Simulation summary

With optB88-vdW//rev-vdW-DF2, we obtain for the reaction Zn(C2H5)* → Zn* + C2H5* on Co(0001) (remark: the same calculation in rev-vdW-DF2 missed its lab check) an ETS − EIS, with the adsorbed reactant as initial state of 0.82 eV.

With r2SCAN, we obtain for O at an interstitial site in low-density amorphous InGaZnO4, ρ = 4.75 g cm⁻³ (site with a peroxide local minimum at q = 0, O–cation distances 2.17 Å (In) and 2.25 Å (In) at one end, 2.09 Å (Zn) and 2.16 Å (In) at the other) (remark: a learned potential made the glass; not checked against measurements, and a related check on crystals missed; the RPA puts such levels lower in energy; one site in one model; includes a lasting rearrangement of the glass) a (0/−2) transition level below the conduction band of 0.88 eV.

With scalar-relativistic r2SCAN, we obtain for the Zn–Zn pair (neutral atoms, isolated) (best candidate found for the electronic ground state) an energy gap between the two lowest electronic configurations found at 1.3 Å of 0.32 eV, an energy gap between the two lowest electronic configurations found at 1.4 Å of 0.03 eV, an energy gap between the two lowest electronic configurations found at 1.5 Å of 0.23 eV, an energy gap between the two lowest electronic configurations found at 1.6 Å of 0.47 eV and an energy gap between the two lowest electronic configurations found at 1.8 Å of 0.89 eV.

Calculations on iron at an interstitial site in m-hafnia (q = +2, S = 2, ~Ci) with HSE06 yield a sum of Fe atomic spin populations of 3.62 electrons, a sum of Hf atomic spin populations of -0.03 electrons and a sum of O atomic spin populations of 0.42 electrons.

With transition-state theory on rev-vdW-DF2//r2SCAN+rVV10, we obtain for the reaction MoCl5 → MoCl4* + Cl* at a full inhibitor layer of acetone (bound by acetone → C3H5O* + ½ H2; 4.6 per nm²) on Mo(110) (clean surface) (1.54 nm² periodic slab, gas held at 10 Pa) (remark: not checked against measurements; each molecule is taken to wait as the bound ion; from a constrained structure, not a true saddle; the adsorbed precursor is ionized, so this holds only at about one per cell; the inhibitors move aside, over an unknown barrier; the product can fall back, so it assumes a further step that takes 1 s; with estimated vibrations) a log₁₀ of the net reaction rate per surface site (s⁻¹) at 250 °C, side reactions ignored of -2.4, a log₁₀ of the net reaction rate per surface site (s⁻¹) at 400 °C, side reactions ignored of -4.9 and a log₁₀ of the net reaction rate per surface site (s⁻¹) at 550 °C, side reactions ignored of -6.5.

Calculations on the gas-phase reaction SnH3(NEt2) → SnH4 + EtN=CHMe with PBE0-D3(BJ) (remark: not checked against measurements) yield an enthalpy of activation at 298 K (one step) of 238.1 kJ mol⁻¹ and an entropy of activation at 298 K and 1 bar (one step) of -8 J/(mol K).

With HISS, we obtain for a-In-Ga-Zn-O (In:Ga:Zn = 1:1:4) containing an H_i defect (156-atom cell, configuration 5, Fermi energy at the conduction band edge, ½H2 reference) (remark: a learned potential made the glass; not checked against measurements; includes a lasting rearrangement of the glass) a formation energy of the charge -1 defect at its most stable site as an OH group with two electrons trapped alongside of -0.14 eV.

Calculations on adsorbed IrO on Ir(111) with r2SCAN+rVV10//rev-vdW-DF2 (remark: the same calculation in rev-vdW-DF2 missed its lab check) yield a formation energy, ΔE_form, using solid Ir, H2O gas and H2 gas as references of 1.35 eV.

With r2SCAN on r2SCAN+rVV10 geometries, we obtain for a C atom (bonded to 3 H and C) of intact adsorbed Si(nPr)(OMe)3 on bare Cu(111) slab (at a coverage of 0.67/nm²) (remark: the hole is probably overscreened in this small cell) an atoms-in-molecules (AIM) charge on C with the core vacancy present and its charge counted of -1.10 e and a screening electrons gained by the adsorbate with the core hole (Bader count, which overstates charge transfer) of 0.25.

With G0W0@r2SCAN + r2SCAN+rVV10 relaxation energies, we obtain for titanium at an interstitial site in arsenic selenide (As2Se3) (C2/m) (remark: a lower state may be missing; the guest may have taken a host atom's site; less sure for a partly filled d or f shell; a charge may not be stable; not converged with the cell's size; not checked against measurements) a (+4/+3) transition level above the valence band of 0.41 eV and a (+3/+2) triple donor level above the valence band of 0.29 eV.

With HSE06, we obtain for AlN (wurtzite), Li content 12.5% and Hf content 25% of cation sites (σ = 0, single SQS configuration, Al30Hf12Li6N48) (remark: the same calculation in r2SCAN+rVV10 missed its lab check) a kt² of 31.6 %.

With transition-state theory on optB88-vdW//r2SCAN+rVV10, we obtain for the reaction [C2H5O]* + Mo(PhEt)2 → [C2H5O]Mo(PhEt)* + PhEt (Mo(PhEt)2 = bis(ethylbenzene)molybdenum) at a full inhibitor layer of ethanol (bound by EtOH → C2H5O* + ½ H2; 6.7 per nm²), less one molecule per cell, on TiN(100) (clean surface) (1.78 nm² periodic slab, gas held at 10 Pa) (remark: not checked against measurements; an unconfirmed saddle; the separated products may be too high; with estimated vibrations) a log₁₀ of the net reaction rate per surface site (s⁻¹) at 150 °C, side reactions ignored of -18.7, a log₁₀ of the net reaction rate per surface site (s⁻¹) at 250 °C, side reactions ignored of -15.5 and a log₁₀ of the net reaction rate per surface site (s⁻¹) at 350 °C, side reactions ignored of -13.3.